Simulation summary

r2SCAN run on Pt2ZnSi2 (C2/m) finished: Debye temperature derived from elastic moduli = 326.4 K